Simulation summary

Sr₂MgGa₃Sn₄ (C222), neutral Vac_Ga defect (5-fold site), 30 atoms/cell by PBEsol => electronic DOS in a window of about ±0.4 eV centered on the Fermi energy 0.421 states/eV per atom
Zn7Al (C2/m), neutral Zn vacancy (next to 12 Zn), 32-atom cell by r2SCAN => electronic DOS in a window of about ±0.4 eV centered on the Fermi energy 0.307 states/eV per atom
ZrMoSi (Pnma), (010) surface, 7.0 Å film by r2SCAN+SOC => surface energy γ 2.59 J m-2
Sn₂SiN₄ (Imma) by GW (G0W0 from r2SCAN) => calculated E_gap 2.13 eV
Ra2ZnTeO6 (Fm-3m), Cu substituting for Zn, 1 in 4 by r2SCAN => substitution energy 2.44 eV
Ca₄PBr₅ (010) surface (C2/m), 8.3 Å thick layer by r2SCAN => IP 4.36 eV
CaMnFeGe₂ (100) surface (I4̄m2), 3.9 Å thick layer by PBEsol => electronic DOS in a window of about ±0.2 eV centered on the Fermi energy 0.600 states/eV per atom, spin polarization ratio near the Fermi energy 16.36 %, maximum atom-resolved spin moment 3.052 Bohr magnetons
Cu₂Al₃ (P3̄m1) by r2SCAN => electronic DOS in a window of about ±0.4 eV centered on the Fermi energy 0.229 states/eV per atom
NaYSSe (R3m), (11-20) surface, 8.0 Å film by LDA => E_vac − E_CBM 2.86 eV
Y6Ag4AlGa (I4/mmm) by PET-OMat-S (machine-learned potential) => K0 64 GPa
HfZrSn6S16 (Cm) by r2SCAN+D3(BJ) => ΔEf -0.90 eV per atom
ordered GaGeTe₀.₇₅S₀.₂₅ (Pm) by PET-OMat-S+D3(BJ) (machine-learned potential) => Hill-averaged shear modulus GH 20.86 GPa, polycrystalline Young's modulus (Hill) 51.59 GPa, ω_max(Γ) of the simulation cell 292.2 1/cm, ΔH_mix relative to GaGeTe (R3̄m) and GaGeS (R3̄m) 8.286 meV atom⁻¹, Voigt-Reuss-Hill Poisson ratio ν_VRH 0.237
CoPtCu₂ (I4/mmm) by AM05 => electronic DOS in a window of about ±0.2 eV centered on the Fermi energy 1.508 states/eV per atom, average Fermi velocity 2.192 10⁵ m/s, spin polarization ratio near the Fermi energy -75.15 %, maximum atom-resolved spin moment 1.742 Bohr magnetons
fluorite-type cobalt disilicide (Fm3̄m), Ge_Co defect, sublattice concentration 1/8 by LDA => electronic DOS in a window of about ±0.4 eV centered on the Fermi energy 0.238 states/eV per atom
Ca₂PtAuN (P4/mmm), neutral Pt_Au defect, 30 atoms/cell by SCAN+rVV10 => electronic DOS in a window of about ±0.4 eV centered on the Fermi energy 0.390 states/eV per atom
InAu₂Sb (112̄0) surface (P6̄m2), 4.3 Å thick layer by PBEsol => surface energy γ 0.68 J m-2